## CuO (copper monoxide) [P4_2/mmc], -1.5% biaxial strain in the (001) plane
GGA-PBE results
density of states within about 0.2 eV of the Fermi level: 0.563 states/eV per atom
mean Fermi velocity: 2.953 10⁵ m/s
energy relative to the unstrained cell: 4.319 meV/atom

## WTiRu2O8 [P2/m], -0.75% uniaxial strain along [001]
r²SCAN results
longest distance from Ti to its first shell of neighbours: 1.995 Å
mean transverse strain: 0.303 %

## anatase titanium(IV) oxide
SevenNet-l3i5 (machine-learned potential) results
energy relative to the P6422 structure: -39.71 meV/atom

## defect chalcopyrite HgGa2Se4 [I-4], +1.5% uniaxial strain along [001], other dimensions held
GGA-PBEsol results
remark: without LO-TO splitting
top optical phonon: 251 cm⁻¹